amorphous oxide of Ga and Zn in the atomic ratio 2:1, O atom (bonded to 2 Ga and 2 Zn at 1.93 to 2.08 Å), pristine structure from quench run 8 by r²SCAN (remark: such values missed their lab check; a learned potential made the glass) => nuclear quadrupole coupling constant C_Q of ¹⁷O 2.53 MHz, EFG tensor asymmetry 0.27
amorphous oxide of In and Zn in the atomic ratio 1:2, O atom (bonded to 2 In and 1 Zn at 2.03 to 2.13 Å), pristine structure from quench run 6 by HSE06 on r2SCAN geometries (remark: such values missed their lab check; a learned potential made the glass) => nuclear quadrupole coupling constant C_Q of ¹⁷O -4.36 MHz
amorphous oxide of Ga and Zn in the atomic ratio 5:1, O atom (bonded to 3 Ga at 1.85 to 1.95 Å) (the higher in coupling of 2 such), pristine structure from quench run 8 by HSE06 on r2SCAN geometries (remark: such values missed their lab check; a learned potential made the glass) => nuclear quadrupole coupling constant C_Q of ¹⁷O 5.60 MHz
amorphous oxide of In and Zn in the atomic ratio 1:3, O atom (bonded to 2 In and 1 Zn; 2.70 Å from the defect) at an O vacancy holding one H (charge -1; as H on metal; the missing O was bonded to 3 In and 1 Zn; nearest metals In at 1.6 Å, In at 2.0 Å, Zn at 2.3 Å, In at 2.7 Å and In at 3.6 Å) by HSE06 on r2SCAN geometries (remark: such values missed their lab check; a learned potential made the glass; it may ionize in a larger cell; metals trap two of the electrons, and in HSE06 such forms are almost never as stable as charge +1; the sign means little, as η is near 1) => nuclear quadrupole coupling constant C_Q of ¹⁷O 3.14 MHz
amorphous oxide of In and Ga in the atomic ratio 1:1, O atom (bonded to 2 In and 1 Ga; 2.60 Å from the defect) at interstitial H (charge -1; as H on metal; nearest metals Ga at 1.5 Å, In at 2.3 Å, Ga at 3.2 Å, In at 3.3 Å and Ga at 3.3 Å) by HSE06 on r2SCAN geometries (remark: such values missed their lab check; a learned potential made the glass; usually not the lowest form at this charge) => nuclear quadrupole coupling constant C_Q of ¹⁷O 6.17 MHz
amorphous In-Ga-Zn oxide (In:Ga:Zn = 4:1:1), O atom (bonded to 2 In, 1 Ga and 1 Zn at 1.99 to 2.17 Å), defect-free, quenched sample 5 by HSE06 on r2SCAN geometries (remark: such values missed their lab check; a learned potential made the glass; the sign means little, as η is near 1) => nuclear quadrupole coupling constant C_Q of ¹⁷O -1.99 MHz
amorphous In-Ga oxide (In:Ga = 1:5), O atom (bonded to 1 In and 2 Ga; 1.62 Å from the defect) at an O vacancy holding two H (charge +2; as one H on metal and a hydroxyl; the missing O was bonded to 3 Ga; nearest metals Ga at 1.8 Å, Ga at 2.1 Å, Ga at 2.1 Å, Ga at 3.1 Å and Ga at 3.6 Å) by LAK on r2SCAN geometries (remark: such values missed their lab check; a learned potential made the glass) => nuclear quadrupole coupling constant C_Q of ¹⁷O 3.78 MHz
amorphous In-Zn oxide (In:Zn = 2:1), O atom (bonded to 4 In; 2.78 Å from the defect) at an O vacancy holding two H (charge 0; as two H on metals; the missing O was bonded to 4 In; nearest metals In at 1.9 Å, In at 2.1 Å, In at 2.4 Å, In at 2.6 Å and In at 3.4 Å) by HSE06 on r2SCAN geometries (remark: such values missed their lab check; a learned potential made the glass) => nuclear quadrupole coupling constant C_Q of ¹⁷O -2.68 MHz
amorphous In-Ga-Zn oxide (In:Ga:Zn = 3:1:1), O atom (bonded to 2 In, 1 Ga and 1 Zn; to 2 In and 1 Ga without the defect; 2.43 Å from the defect) at an O vacancy with one H 2.9 Å away (charge -1; as H on metal; the missing O was bonded to 2 In, 1 Ga and 1 Zn; the metals nearest to the vacant site are In at 1.4 Å, Ga at 1.7 Å, In at 2.5 Å, Zn at 2.5 Å and In at 3.6 Å) by HSE06 on r2SCAN geometries (remark: such values missed their lab check; a learned potential made the glass; metals trap two of the electrons, and in HSE06 such forms are almost never as stable as charge +1; the sign means little, as η is near 1) => nuclear quadrupole coupling constant C_Q of ¹⁷O 3.49 MHz
amorphous oxide of Ga and Zn in the atomic ratio 1:2, O atom (bonded to 4 Zn; 3.74 Å from the defect) at an O vacancy (charge +2; the missing O was bonded to 1 Ga and 3 Zn; nearest metals Ga at 2.1 Å, Zn at 2.3 Å, Zn at 2.4 Å, Zn at 2.5 Å and Zn at 3.2 Å) by r²SCAN (remark: such values missed their lab check; a learned potential made the glass) => nuclear quadrupole coupling constant C_Q of ¹⁷O 2.56 MHz, EFG tensor asymmetry 0.17
amorphous oxide of In and Ga in the atomic ratio 2:1, O atom (bonded to 2 In and 1 Ga; 3.91 Å from the defect) at an O vacancy holding two H (charge +2; as one H on metal and a hydroxyl; the missing O was bonded to 1 In and 2 Ga; nearest metals Ga at 2.0 Å, Ga at 2.1 Å, In at 2.4 Å, In at 3.0 Å and Ga at 3.7 Å) by LAK on r2SCAN geometries (remark: such values missed their lab check; a learned potential made the glass) => nuclear quadrupole coupling constant C_Q of ¹⁷O 5.15 MHz
amorphous oxide of In and Ga in the atomic ratio 1:2, O atom (bonded to 1 In and 2 Ga at 1.88 to 2.26 Å), pristine structure from quench run 7 by HSE06 on r2SCAN geometries (remark: such values missed their lab check; a learned potential made the glass; the sign means little, as η is near 1) => nuclear quadrupole coupling constant C_Q of ¹⁷O -4.51 MHz
amorphous indium gallium zinc oxide with an atomic ratio of In:Ga:Zn = 1:2:1, O atom (bonded to 1 In and 2 Ga; to 2 Ga and 1 Zn without the defect; 3.03 Å from the defect) at interstitial H (charge +1; as a hydroxyl; nearest metals Ga at 2.5 Å, Zn at 2.5 Å, Zn at 2.6 Å, In at 2.8 Å and Ga at 3.0 Å) by HSE06 on r2SCAN geometries (remark: such values missed their lab check; a learned potential made the glass) => nuclear quadrupole coupling constant C_Q of ¹⁷O 6.09 MHz
amorphous indium gallium zinc oxide with an atomic ratio of In:Ga:Zn = 1:4:1, O atom (bonded to 1 In and 2 Ga at 1.84 to 2.28 Å), pristine structure from quench run 4 by r²SCAN (remark: such values missed their lab check; a learned potential made the glass) => nuclear quadrupole coupling constant C_Q of ¹⁷O 5.16 MHz, EFG tensor asymmetry 0.67
amorphous oxide of In and Zn in the atomic ratio 5:1, O atom (bonded to 4 In; 3.90 Å from the defect) at interstitial H (charge -1; as a hydroxyl; nearest metals In at 2.7 Å, In at 2.7 Å, In at 2.9 Å, In at 3.3 Å and In at 3.3 Å) by HSE06 on r2SCAN geometries (remark: such values missed their lab check; a learned potential made the glass; metals trap two of the electrons, and in HSE06 such forms are almost never as stable as charge +1; includes a lasting rearrangement of the glass) => nuclear quadrupole coupling constant C_Q of ¹⁷O 2.22 MHz
amorphous oxide of In and Zn in the atomic ratio 1:5, O atom (bonded to 1 In and 3 Zn; 3.43 Å from the defect) at interstitial H (charge +1; as a hydroxyl; nearest metals Zn at 2.4 Å, Zn at 2.5 Å, Zn at 2.5 Å, Zn at 2.6 Å and Zn at 2.6 Å) by LAK on r2SCAN geometries (remark: such values missed their lab check; a learned potential made the glass; includes a lasting rearrangement of the glass) => nuclear quadrupole coupling constant C_Q of ¹⁷O 2.02 MHz
amorphous In-Ga-Zn oxide (In:Ga:Zn = 10:1:1), O atom (bonded to 3 In and 1 Zn; 3.05 Å from the defect) at an O vacancy (charge +2; the missing O was bonded to 2 In and 1 Ga; nearest metals Ga at 2.1 Å, In at 2.4 Å, In at 2.4 Å, Zn at 2.9 Å and In at 3.5 Å) by LAK on r2SCAN geometries (remark: such values missed their lab check; a learned potential made the glass) => nuclear quadrupole coupling constant C_Q of ¹⁷O 3.70 MHz
amorphous indium gallium zinc oxide with an atomic ratio of In:Ga:Zn = 1:3:2, O atom (bonded to 1 Ga and 3 Zn; 2.65 Å from the defect) at interstitial H (charge -1; as H on metal; nearest metals Zn at 1.7 Å, Zn at 1.7 Å, Ga at 2.6 Å, Ga at 3.0 Å and Zn at 3.6 Å) by HSE06 on r2SCAN geometries (remark: such values missed their lab check; a learned potential made the glass; usually not the lowest form at this charge; the sign means little, as η is near 1) => nuclear quadrupole coupling constant C_Q of ¹⁷O -3.56 MHz
amorphous oxide of Ga and Zn in the atomic ratio 1:1, O atom (bonded to 1 Ga and 2 Zn at 1.79 to 1.95 Å), pristine structure from quench run 3 by r²SCAN (remark: such values missed their lab check; a learned potential made the glass) => nuclear quadrupole coupling constant C_Q of ¹⁷O 4.17 MHz, EFG tensor asymmetry 0.56
amorphous oxide of In and Zn in the atomic ratio 1:1, O atom (bonded to 1 In and 3 Zn; 3.88 Å from the defect) at an O vacancy with one H 3.6 Å away (charge -1; as H on metal; the missing O was bonded to 1 In and 3 Zn; the metals nearest to the vacant site are In at 2.0 Å, Zn at 2.1 Å, In at 2.4 Å, In at 2.6 Å and Zn at 3.1 Å) by HSE06 on r2SCAN geometries (remark: such values missed their lab check; a learned potential made the glass; it may ionize in a larger cell; metals trap two of the electrons, and in HSE06 such forms are almost never as stable as charge +1) => nuclear quadrupole coupling constant C_Q of ¹⁷O 1.67 MHz
amorphous indium gallium zinc oxide with an atomic ratio of In:Ga:Zn = 5:1:6, O atom (bonded to 1 In and 3 Zn; 3.86 Å from the defect) at an O vacancy with one H 2.7 Å away (charge -1; as H on metal; the missing O was bonded to 1 In and 3 Zn; the metals nearest to the vacant site are Zn at 1.6 Å, Zn at 1.8 Å, In at 2.0 Å, Zn at 2.2 Å and Zn at 3.1 Å) by HSE06 on r2SCAN geometries (remark: such values missed their lab check; a learned potential made the glass; it may ionize in a larger cell; metals trap two of the electrons, and in HSE06 such forms are almost never as stable as charge +1) => nuclear quadrupole coupling constant C_Q of ¹⁷O 1.65 MHz
amorphous indium gallium zinc oxide with an atomic ratio of In:Ga:Zn = 2:1:2, O atom (bonded to 3 In and 1 Zn; 3.00 Å from the defect) at an O vacancy with one H 2.2 Å away (charge -1; as H on metal; the missing O was bonded to 1 In and 3 Zn; the metals nearest to the vacant site are Zn at 1.5 Å, In at 1.9 Å, Zn at 2.4 Å, Zn at 2.5 Å and Zn at 3.7 Å) by LAK on r2SCAN geometries (remark: such values missed their lab check; a learned potential made the glass; metals trap two of the electrons, and in HSE06 such forms are almost never as stable as charge +1) => nuclear quadrupole coupling constant C_Q of ¹⁷O 1.32 MHz
amorphous indium gallium zinc oxide with an atomic ratio of In:Ga:Zn = 2:1:1, O atom (bonded to 3 In; to 4 In without the defect; 3.09 Å from the defect) at an O vacancy holding two H (charge 0; as two H on metals; the missing O was bonded to 1 In, 2 Ga and 1 Zn; nearest metals Ga at 1.7 Å, Zn at 1.8 Å, In at 2.2 Å, Ga at 3.1 Å and In at 3.7 Å) by r²SCAN (remark: such values missed their lab check; a learned potential made the glass) => nuclear quadrupole coupling constant C_Q of ¹⁷O 3.68 MHz, EFG tensor asymmetry 0.49
amorphous indium gallium zinc oxide with an atomic ratio of In:Ga:Zn = 1:1:2, O atom (bonded to 1 In and 2 Ga; 3.39 Å from the defect) at interstitial H (charge +1; as a hydroxyl; nearest metals Ga at 2.5 Å, In at 2.6 Å, In at 2.7 Å, Ga at 2.9 Å and Zn at 3.0 Å) by HSE06 on r2SCAN geometries (remark: such values missed their lab check; a learned potential made the glass) => nuclear quadrupole coupling constant C_Q of ¹⁷O 6.78 MHz